Calculated properties

- vacancy-compensated Al-doped Pca2₁ Hf$_{0.5}$Zr$_{0.5}$O$_2$, Al on 6.25% of cation sites and vacancies on 1.56% of O sites, stress-free, one quasi-random Hf15Zr15Al2O63 cell, lowest unconstrained path found for polarization reversal in 32 formula units: DFT-PBEsol (remark: not checked against measurements) polarization reversal barrier 30.3 meV per formula unit
- tetragonal BaTiO$_3$ in P4mm, substitutional N on the O site ($\mathrm{N_{O}}$), on the 2c site with 2 Ti neighbours at a mean 1.99 Å: r²SCAN with HSE06 band edges (remark: the perfect host is probably unstable at 0 K; a further charge may be stable; this method missed its lab check) highest stable charge state 5 e, minimum stable charge q$_{min}$ -1 e
- Ga-Zn-O in the amorphous phase (Ga:Zn at. ratio 1:5), Ga atom (bonded to 4 O; 3.32 Å from the defect) at interstitial H (charge -1; as H on metal; nearest metals Zn at 1.6 Å, Zn at 1.8 Å, Zn at 2.6 Å, Ga at 2.9 Å and Zn at 3.2 Å): DFT-r2SCAN (remark: not checked against measurements; a learned potential made the glass; usually not the lowest form at this charge; without the cell's charged background, about 0.2 eV higher per unit of positive charge; with the core hole its sign may differ) initial-state contribution to the Ga 1s binding energy shift from the average over Ga atoms in the defect-free film -0.36 eV, Ga 1s BE shift (initial state only, same atom, defective minus pristine) -0.15 eV
- the reaction Al(CH3)2* + MoCl5* → Al(CH3)2Cl* + MoCl4* on Mo(321): optB88-vdW//rev-vdW-DF2 (remark: this method puts whole depositions too far uphill) reaction energy at infinite separation of the adsorbed species -0.58 eV
- AlN with dual cation substitution by Zn (8.33%) and Si (8.33%) in the layered-hexagonal (h-BN-type) phase, layers held planar, clamped to the wurtzite phase's (0001) plane at -2% biaxial strain, one quasi-random Al40Zn4Si4N48 cell: r²SCAN+rVV10 (remark: not checked against measurements) cell parameter a 3.039 Å, unit-cell parameter c 4.647 Å
- gaseous Mo(allyl)2, name: bis(allyl)molybdenum: ωB97X-D3(BJ) (remark: a ground state's spin is unsure) Mo partial atomic charge (Hirshfeld) 0.45 e, Hirshfeld charge on each allyl ligand -0.22 e, net Hirshfeld spin population at the Mo site 1.88, Hirshfeld spin population on each allyl ligand 0.06
- surface step cyclo[CH(SiH)CHCHCHCH]* → (Cp)* + SiH* on the Si-terminated C54-TiSi$_2$(111) surface: harmonic transition-state theory on optB88-vdW//rev-vdW-DF2 (remark: the same calculation in rev-vdW-DF2 missed its lab check on barriers) log10 k$_{fwd}$ (s⁻¹) at 200 °C 6.1, log10 k$_{fwd}$ (s⁻¹) at 300 °C 7.2, log10 k$_{fwd}$ (s⁻¹) at 400 °C 8.0
- cubic Dy$_2$O$_3$, substitutional Mo on the Dy site ($\mathrm{Mo_{Dy}}$), on the 8a site with 6 O neighbours at a mean 2.28 Å: DD-RSH-CAM 0–0 transition energy for electron capture starting from charge state +2 3.43 eV, E$_{rel}$ (e⁻ capture at q = +2) 1.12 eV, ⟨ħω⟩ (e⁻ capture, initial q = +2) 81 meV, lower bound on the HR factor for electron capture at charge +2 13.8, classical barrier for nonradiative electron capture in the +2 charge state 1.20 eV, photoluminescence peak energy for radiative recombination of a conduction-band electron with the defect in charge state +2 2.32 eV
- vacant O site near the boundary between non-crystalline SiO$_2$ and non-crystalline InGaZnO$_4$ (model 2), 2.3 Å into the amorphous InGaZnO4 from interface 1, total charge +1, reaction: H in the O vacancy → the vacancy + H on a nearby anion: HISS + transition-state theory with a kT/h prefactor (remark: one path at one site in one model; may include a change elsewhere in the stack; the products have a lower arrangement; the end differs between HSE06 and r2SCAN; not checked against measurements) log10 of the backward rate constant in s⁻¹, including ZPE correction, at 125 °C -12.1, log10 of the backward rate constant in s⁻¹, including ZPE correction, at 400 °C -1.7
- reaction Me-amd* + HI* → HMe-amd* + I* on Ni(111), HMe-amd: N,N'-dimethylacetamidine, Me-amd: N,N'-dimethylacetamidinate: rev-vdW-DF2 (remark: not checked against measurements) reaction energy at infinite separation of the adsorbed species -1.71 eV
- gas-phase ion-pair formation e⁻ + Rh(C4H6) → Rh⁻ + 1,3-C4H6⁺ + e⁻, ligand: butadiene: B2GP-PLYP-D3(BJ)//ωB97X-D3(BJ) (remark: not checked against measurements; an atom's spin-orbit lowering may be too small) 0 K thermochemical threshold energy 10.01 eV
- Zn vacancy with added H near the interface of amorphous HfO$_2$ on amorphous InGaZn$_4$O$_7$, 2.2 Å into the amorphous InGaZn4O7 from interface 1: DFT-HSE06 (remark: one site in one model; a metastable level; the passivant doesn't stay bonded at the defect; the defect moves or rebonds away from this site; includes a wider rearrangement of the stack; its depth differs with its charge; this method missed its lab check) ε(+1/-1) − E$_{VBM}$, a-InGaZn$_4$O$_7$ 1.26 eV
- gas-phase reaction GaMe(OMe)2 → GaMe(OMe) + OMe: a collision-limit estimate on r²SCAN-D4//PBE0-D3(BJ) (remark: not checked against measurements) upper-limit estimate of log10(k$_∞$ / s⁻¹) at T = 200 °C -19.7, upper-limit estimate of log10(k$_∞$ / s⁻¹) at T = 300 °C -12.9, upper-limit estimate of log10(k$_∞$ / s⁻¹) at T = 400 °C -8.2
- hydroxylated monoclinic HfO2(-111), with 2.3 terminal OH and 2.3 bridging OH per nm², C atom (in C3H5O2; bonded to 3 H and C) of reacted EtCOOH (split into C3H5O2 (on Hf) and H (on O)), coverage 0.76 per nm²: r²SCAN ΔSCF on r²SCAN+rVV10 geometries (remark: its lab check passed, but had no case like this; other products may be lower) C 1s XPS peak position on a binding-energy scale zeroed at the adsorbate-free surface's vacuum level and calibrated with one measured line 290.31 eV
- TiSi in Pnma, isolated [010] wire in vacuum, 0.85 nm in diameter,, 14 atoms per repeat, as Ti7Si7, 300 K, current along the wire: DFT-r2SCAN (remark: not checked against measurements; magnetic here, unlike the bulk, perhaps spuriously) Sharvin conductance 2.50 G₀, area-normalized ballistic conductance 0.341 ×10¹⁵ S/m², ballistic conductance per unit area relative to bulk 1.36, electrical conductivity normalized to the bulk value for the same constant relaxation time 0.845, majority-spin fraction of the ballistic conductance 57 %
- bare Ta(110) substrate, ordered monolayer of the carboxylic acid C9H18O2 (R-COOH → RCOO* + ½ H2, R = octyl), 4.35 molecules per nm², 1 per cell: r²SCAN+rVV10 on rev-vdW-DF2 geometries (remark: this kind of calculation missed its lab check; such changes were mostly too negative; a carboxylate has bent over, and binds through its carbon too) Φ$_{coated}$ − Φ$_{uncoated}$ -1.78 eV
- amorphous SiCN:H with a hydrogen content of 21 at.% (simulation cell Si$_{46}$N$_{32}$C$_{26}$H$_{28}$), reaction Si-H + H2O → Si-OH + H2 of one molecule with one Si-H bond, at one 1.49 Å bond picked for a low transition state, with the attacked Si bonded to 1 H, 1 N and 2 C, and the leaving H to 1 Si, before the molecule comes: r²SCAN+rVV10 (remark: the glass is a bond-switching model) partial charge of the attacked silicon from Bader analysis 2.63 e, q$_{Bader}$(leaving H) -0.67 e
- α-Al2O3 in R-3c, H on O's site: DFT-r2SCAN unpaired electron number in the q = +1 state 0.0, unpaired electron number in the q = 0 state 1, unpaired electron number in the q = -1 state 0.0, H site-projected magnetic moment inside the PAW augmentation sphere, defect charge 0 0.03 μB
- amorphous HfF$_4$ (a-HfF$_4$), reaction Hf* + F* + HCl(g) → HfCl* + HF(g) at a top Hf atom (originally bonded to 6 F), 1.39 nm² cell: RPBE//r²SCAN+rVV10 (remark: not checked against measurements; one site of one small amorphous model) reaction energy ΔE for taking up the ligand 0.33 eV
- a single Ir adatom at an A step (with a square microfacet), with Ru in every second site of its edge, of Ir(111): DFT-PBEsol (remark: the added element's arrangement is assumed) adsorption energy difference between the foot of the step and the terrace (step minus terrace, negative if the step is favored) -1.607 eV
- am-InGaZnO$_4$, O atom (bonded to 3 In and 1 Ga; to 2 In and 1 Ga without the defect; 3.05 Å from the defect) at an O vacancy holding one H (charge -1; as H on metal; the missing O was bonded to 3 In; nearest metals In at 1.9 Å, In at 2.0 Å, In at 2.2 Å, Zn at 3.0 Å and In at 3.1 Å): HSE06 on r²SCAN geometries (remark: such values missed their lab check; a learned potential made the glass; it may ionize in a larger cell; metals trap two of the electrons, and in HSE06 such forms are almost never as stable as charge +1) nuclear quadrupole coupling constant C_Q of ¹⁷O 2.69 MHz
- GaAs, substitutional F on the As site ($\mathrm{F_{As}}$), charge +1, spin 1/2, about Cs symmetry, nucleus: As with 4 Ga at 2.45 Å, 6.19 Å from the atom with the most spin, mean of 2 alike: DFT-HSE06 (remark: this charge is never the stable one) atomic spin population (Voronoi partitioning) 0.017 electrons, net s-electron spin within the atom's projector augmented-wave sphere 0.002 electrons, atomic p spin population ρ$_p$ (PAW sphere) 0.008 electrons
- diamond-cubic Ge in Fd-3m, interstitial Mn: DFT-HSE06 (remark: an unsure finite-size correction; a lower state may be missing; this method missed its lab check on levels) zero-phonon line for hole capture in charge state +1 0.47 eV, relaxation energy for hole capture in charge state +1 0.16 eV, ⟨ħω⟩ (h⁺ capture, initial q = +1) 24 meV, lower limit of the Huang-Rhys parameter for hole capture at q = +1 6.6, classical nonradiative hole-trapping barrier (defect charge +1 before capture) 0.15 eV, free-to-bound emission peak (radiative hole capture, initial q = +1) 0.31 eV
- 4H-SiC(0001), with one H on each top Si atom, 0.98 nm² cell: HSE06//r²SCAN+rVV10 (remark: on the hexagonally stacked one of this polytype's two terraces) HOMO level of the slab's upper half relative to vacuum -6.76 eV, local LUMO energy in the slab's upper half (vacuum level as zero) -3.08 eV
- ScF3(100) at its fivefold site, reaction Sc* + F* + CH4(g) → Sc(CH3)* + HF(g) at a top Sc atom (originally bonded to 5 F), 1.62 nm² cell: rev-vdW-DF2//r²SCAN+rVV10 (remark: not checked against measurements; a state may be metastable) reaction energy ΔE for taking up the ligand 2.94 eV
- hafnon (HfSiO$_4$), substitutional As on the Hf site ($\mathrm{As_{Hf}}$): DFT-HSE06 (remark: a charge may not be stable; the host's gap may be too narrow; this method missed its lab check) trap level E$_t$ − E$_v$ (+/0) 1.93 eV, trap depth E$_c$ − E$_t$ (+/0) 5.28 eV, trap level E$_t$ − E$_v$ (0/-) 1.98 eV, trap depth E$_c$ − E$_t$ (0/-) 5.23 eV
- Ru(0001), with a full layer of H in fcc hollows, F atom (in CHF2; bonded to C; one of 2 alike) of reacted CF2 (turned into CHF2 (with H from the slab, on Ru)), coverage 0.99 per nm²: r²SCAN ΔSCF on r²SCAN+rVV10 geometries (remark: not checked against measurements; other products may be lower) F 1s CLS vs. C-bonded F in gas-phase CF$_2$ (WF of the adsorbate-free surface added) -4.87 eV, initial-state component of the F 1s binding energy shift with respect to F bound to C in gaseous CF$_2$, vacuum-referenced by adding the adsorbate-free surface's work function -1.91 eV, F 1s BE shift due to final-state effects, referenced to F bound to C in CF$_2$ vapor (WF of the adsorbate-free surface added to the BE) -2.96 eV
- Co(CO) adsorbed on (100)-oriented, Co/Si-terminated CoSi after prior adsorption of 9.4 SiCl per nm², 1.17 nm² cell: r²SCAN+rVV10//rev-vdW-DF2 (remark: the same calculation in rev-vdW-DF2 missed its lab check on clean surfaces; the layer rearranges into a higher form than its reference, and a lower one may exist; the energy of spin polarization is rev-vdW-DF2's; the slab's lower magnetic state isn't used) change in E$_{ads}$ with respect to the pristine surface (positive = less strongly bound) 0.09 eV
- H_O (one H on an O site) in amorphous In-Ga-Zn oxide with In:Ga:Zn = 2:1:2, charge +1, with H bonded to Ga at 1.62 Å, Zn at 1.77 Å, and 2.79 Å from the nearest O: DFT-r2SCAN (remark: a learned potential made the glass; this method's wavenumbers just missed their lab check) largest harmonic wavenumber of the hydrogen vibrations 1751 cm-1, net Bader charge of H -0.43 e
- Cu in Fm$\bar{3}$m, lanthanum on the copper sublattice at the γ$_{us}$ configuration for (110) slip by 1/2[1$\bar{1}$0]: PBEsol on r²SCAN geometries (remark: not checked against measurements; the reference site may not be converged) segregation energy at the site closest to the fault plane (negative = bound) -0.935 eV
- Cu3Al in Pmmn, r2SCAN structure, axes a < c < b: DFT-PBEsol mean Fermi velocity v$_F$ 10.0 ×10⁵ m/s
- amorphous indium gallium zinc oxide with an atomic ratio of In:Ga:Zn = 1:4:1, O atom (bonded to 1 In, 1 Ga and 1 Zn; 3.10 Å from the defect) at an O vacancy (charge 0; the missing O was bonded to 3 Ga; nearest metals Ga at 1.4 Å, Ga at 1.6 Å, Ga at 2.1 Å, Ga at 2.8 Å and Ga at 3.4 Å): HSE06 on r²SCAN geometries (remark: such values missed their lab check; a learned potential made the glass) nuclear quadrupole coupling constant C_Q of ¹⁷O 5.37 MHz